Calculated properties

orthorhombic AuBeAgO₄ [Cmme] / r²SCAN+rVV10 / ρ_calc: 7.51 g cm⁻³ / energy relative to competing phases: 68 meV/atom / atomisation energy per atom: 4.12 eV atom⁻¹
tetragonal Ni₄TiAs₂ [P4₂/mnm] / r2SCAN / calculated bandgap: 0.0 eV
monoclinic Hf₁₆Ta₂CdGa₄C₁₂Bi₄ [P2/m] / r2SCAN / mean atomic volume: 17 Å3/atom
monoclinic PtHgO₂ [P2₁/c] / r2SCAN / formation enthalpy: -0.5 eV atom⁻¹
triclinic Ru₈Ag₈O₂₇ [P1] / r2SCAN / mean atomic volume: 12 Å3/atom
Hf32Pb16O [I-42m], no spin / r2SCAN / formation enthalpy: -0.2 eV atom⁻¹
tetragonal TiHfSiS₂ [P4/nmm] / r2SCAN / mean atomic volume: 17 Å3/atom
(001) monoclinic NaCsGe₂O₅ surface [P2₁/c] / r2SCAN / ionization potential: 4.4 eV
monoclinic Au₃Pt₇Se₂₀ [P2/m] / r²SCAN+rVV10 / ρ_calc: 9.43 g cm⁻³ / energy relative to competing phases: 48 meV/atom / atomisation energy per atom: 3.86 eV atom⁻¹ / D(E_F): 0.40 per eV per atom
trigonal RaRuS₂O₈ [P-3] / HSE06 / calculated lowest direct bandgap: 4.06 eV / calculated E_g^SOC: 3.97 eV / ρ_calc: 5.12 g cm⁻³ / energy relative to competing phases: 45 meV/atom
trigonal Ti₅HfC₄N₂ [P3m1] / r2SCAN / mean atomic volume: 10 Å3/atom
KLi2VTe4 [I-42m] / r²SCAN+rVV10 / bulk modulus B: 21 GPa
triclinic Li₂Mo₂O₇ (lithium dimolybdate) [P-1] / r²SCAN+rVV10 / formation enthalpy: -2.2 eV atom⁻¹
hexagonal SnFe₆Sb [P-6m2] / r2SCAN / formation enthalpy: 0.1 eV atom⁻¹
KYTe2 [R-3m], start: r²SCAN / GW (G0W0 from r²SCAN) / calculated bandgap: 2.6 eV
(010) monoclinic Hf₅ScN₃ surface [C2/m] / r2SCAN / work function φ: 3.5 eV
orthorhombic Bi₂Ba₂O₅ [Pbam] / r2SCAN / mean atomic volume: 18 Å3/atom
triclinic Al₇AuEr₈O₂₄ [P-1] / r²SCAN0 (remark: 4f moments left out) / magnetic moment per atom: 0.0 μB per atom
(130) orthorhombic ScCuBaS₃ surface [Cmcm] / r2SCAN / ionization potential: 4.0 eV
monoclinic AuYTe₂ [Cm] / r²SCAN+rVV10 / mean atomic volume: 30 Å3/atom
monoclinic InTlCs₂Br₆ [P2₁/c] / r²SCAN+rVV10 / magnetic moment per atom: 0.0 μB per atom
hexagonal Ir₇Ta [P-6m2] / r2SCAN / magnetic moment per atom: 0.0 μB per atom
orthorhombic Pd₂Mn₅ [Immm] / r2SCAN / largest local moment: 3.98 μB / μ_0M: 0.00 T / abs(P(E_F)): 0.00 % / lowest energy among non-FM spin configurations, referenced to FM: -246 meV per magnetic atom
CuSbF6 [Fm-3m] / r2SCAN / mean atomic volume: 16 Å3/atom